{"formula": "MoF5* + Si* → MoF4* + SiF* at the Si-terminated (112) facet of tetragonal MoSi2 with 16.9 Si per nm² already preadsorbed", "case": "supercell area of 1.24 nm²", "xc": "RPBE//rev-vdW-DF2", "remark": "the surface itself rearranges; the layer rearranges into a lower form than its reference; an adsorbed state may be short-lived; a ligand has nearly left the adsorbed molecule; the layer has a lower arrangement that the search missed", "reaction barrier referenced to the separately adsorbed reactants [eV]": 0.57}
{"formula": "the reaction MoO2(acac)2* + O* → MoO2(acac)* + CH3C(O)2CHC(CH3)O* on Mo(321) precovered with 7.8 O per nm²", "case": "1.67 nm² cell, acac: acetylacetonate", "xc": "optB88-vdW//rev-vdW-DF2", "remark": "the same calculation in rev-vdW-DF2 missed its lab check on clean surfaces' barriers; the layer rearranges into a higher form than its reference, and a lower one may exist; only an estimate, as no saddle converged", "reaction barrier referenced to the separately adsorbed reactants [eV]": 2.90}
{"formula": "RuOF4* + H* → RuOF3* + HF* on Ru(0001) (11.8 H/nm² precoverage)", "case": "supercell area of 1.02 nm²", "xc": "RPBE//rev-vdW-DF2", "remark": "the barrier may be too low, as DFT didn't follow the whole path; DFT didn't follow the whole path", "reaction barrier referenced to the separately adsorbed reactants [eV]": 0.78}
{"formula": "the reaction Ir(acac)(CO)2* + O* → Ir(CO)2* + CH3C(O)2CHC(CH3)O* on Ir(111) precovered with 7.4 O per nm²", "case": "1.61 nm² cell, acac: acetylacetonate", "xc": "RPBE//rev-vdW-DF2", "remark": "the barrier may be far too high, as the path may not begin at the reactant's lowest pose; the barrier may be too low, as DFT didn't follow the whole path; DFT didn't follow the whole path", "reaction barrier referenced to the separately adsorbed reactants [eV]": 3.09}
{"formula": "reaction TiBr4* + H* → TiBr3* + HBr* on Al-terminated γ-TiAl(110) precovered with 8.8 H per nm²", "case": "supercell area of 1.37 nm²", "xc": "optB88-vdW//rev-vdW-DF2", "remark": "the same calculation in rev-vdW-DF2 missed its lab check on clean surfaces' barriers; the layer rearranges into a higher form than its reference, and a lower one may exist; the path's real top is probably higher; only an estimate, as no saddle converged", "reaction barrier referenced to the separately adsorbed reactants [eV]": 2.55}
{"formula": "the reaction RuCl4* + AlCl3* → AlCl4* + RuCl3* on Al/Ru-terminated RuAl(110)", "xc": "rev-vdW-DF2", "remark": "this method missed its lab check; close to its periodic image, so may depend on the cell's size; only an estimate, as no saddle converged; further bonds break past the saddle; the top lies below the separated reactants or products", "reaction barrier referenced to the separately adsorbed reactants [eV]": 0.77}
{"formula": "surface step CCHCHO* + O* → CCHCO* + OH* on the (111) face of platinum", "xc": "rev-vdW-DF2", "remark": "this method missed its lab check", "reaction barrier referenced to the separately adsorbed reactants [eV]": 1.37}
{"formula": "the reaction Sc(N(CH3)2)3* + H* → Sc(N(CH3)2)2* + HN(CH3)2* on Sc/Si-terminated ScSi(010) (axes c < a < b)", "xc": "optB88-vdW//rev-vdW-DF2", "remark": "the same calculation in rev-vdW-DF2 missed its lab check; the saddle is only one stage's, and another may be higher; DFT didn't follow the whole path", "reaction barrier referenced to the separately adsorbed reactants [eV]": 1.85}
{"formula": "the reaction Hf(CH3O)(MeCp)2(NH)* + H* → Hf(MeCp)2(NH)* + CH3OH* on Hf/N-terminated HfN(100)", "xc": "RPBE//rev-vdW-DF2", "remark": "a much lower path may exist; only an estimate, as no saddle converged", "reaction barrier referenced to the separately adsorbed reactants [eV]": 2.01}
{"formula": "the reaction Rh(EtCp)(cod)* + O* → Rh(cyclo[CH2CH2CHCHCH2CHCHCH])(EtCp)* + OH* on Rh(100)", "case": "cod: 1,5-cyclooctadiene", "xc": "rev-vdW-DF2", "remark": "this method missed its lab check; an adsorbed state has a lower form, perhaps behind a barrier; a lower path, on which other bonds change too, may exist", "reaction barrier referenced to the separately adsorbed reactants [eV]": 1.48}
{"formula": "conversion of Al(N(CH3)2)2 and NiCl2 into Al(N(CH3)2)2Cl and NiCl (all adsorbed) on the aluminum-terminated (100) face of NiAl", "xc": "r2SCAN+rVV10//rev-vdW-DF2", "remark": "the same calculation in rev-vdW-DF2 missed its lab check; the saddle is only one stage's, and another may be higher; DFT didn't follow the whole path", "reaction barrier referenced to the separately adsorbed reactants [eV]": 0.70}
{"formula": "conversion of surface-bound Zn(C2H5)2 and WO2Cl2 into surface-bound Zn(C2H5)2Cl and WO2Cl on W(110)", "xc": "optB88-vdW//rev-vdW-DF2", "remark": "the same calculation in rev-vdW-DF2 missed its lab check; a pose with a barely broken bond is lower; the path's real top is probably higher; only an estimate, as no saddle converged", "reaction barrier referenced to the separately adsorbed reactants [eV]": 1.60}
{"formula": "the reaction Al(N(CH3)2)2* + ZrCpCl3* → Al(N(CH3)2)2Cl* + ZrCpCl2* on Al-terminated D023-ZrAl3(110)", "xc": "r2SCAN+rVV10//rev-vdW-DF2", "remark": "the same calculation in rev-vdW-DF2 missed its lab check", "reaction barrier referenced to the separately adsorbed reactants [eV]": 0.41}
{"formula": "reaction CoCp(CO)2* + O* → Co(CO)2* + cyclo[CH(O)CHCHCHCH]* on Co(0001)", "xc": "rev-vdW-DF2", "remark": "this method missed its lab check; the path may rise further; a lower path, on which other bonds change too, may exist; only an estimate, as no saddle converged", "reaction barrier referenced to the separately adsorbed reactants [eV]": 2.76}
{"formula": "Langmuir–Hinshelwood step Co(tmeda)Cl2* + SiH3* → Co(tmeda)Cl* + SiH3Cl* on Co/Si-terminated CoSi2(110)", "case": "tmeda: tetramethylethylenediamine", "xc": "optB88-vdW//rev-vdW-DF2", "remark": "the same calculation in rev-vdW-DF2 missed its lab check; only an estimate, as no saddle converged; further bonds break past the saddle", "reaction barrier referenced to the separately adsorbed reactants [eV]": 0.63}
{"formula": "Ti(CH3)2_ads + H_ads → Ti(CH3)_ads + CH4_ads on mixed Si/Ti-terminated C54-TiSi2(131) (a < b < c)", "xc": "optB88-vdW//rev-vdW-DF2", "remark": "the same calculation in rev-vdW-DF2 missed its lab check; the saddle is only one stage's, and another may be higher; DFT didn't follow the whole path", "reaction barrier referenced to the separately adsorbed reactants [eV]": 1.42}